Computed values

At the HISS level, the (001) surface of FeIr2Ni8 in C2/m (10.9 Å film) (remark: doubtful: the run may have ended in a false, metastable or unconverged electronic or spin state) shows a work function of 4.37 eV.
At the r²SCAN+rVV10 level, a neutral Br monovacancy ($\mathrm{V_{Br}}$) (site 1 of 3) in Li$_{3}$Tl$_{2}$Br$_{5}$ in C2/m (30-atom cell, from the pure elements) (remark: doubtful: it includes the strain energy of another functional's geometry) shows a defect formation energy of 4.11 eV.
At the v2-sregTM level, the (100) surface of Ag4Al3 in Immm (4.6 Å film) shows a theoretical band gap of 0.00 eV.
According to SevenNet-l3i5 (machine-learned potential), a Pb-for-In substitution ($\mathrm{Pb_{In}}$) (site 2 of 3) in Pt$_{3}$In$_{2}$ in P6$_{3}$/mmc (1 in 16) has a substitution energy of 0.98 eV.
According to HSE06, Zn$_{4}$NiP$_{7}$ in P1 (middle pair) (remark: doubtful: it includes the strain energy of another functional's geometry) has an interaction energy of the pair (negative for attraction) of -1.055 eV.
According to PET-OMAD-S+D3(BJ) (machine-learned potential), Cd$_{4}$MgHgZn$_{2}$Te$_{8}$ in Imm2 has a volume of 31.3 Å³/atom.
At the MACE-MPA-0 (machine-learned potential) level, the (010) surface plane of HgZnS$_{2}$ in Cm (7.9 Å film) shows a surface energy of 0.24 J/m2.
According to HSE06, the (11$\bar{2}$0) surface plane of Nb$_{2}$CN in P3m1 (4.6 Å film) has a work function of 3.85 eV.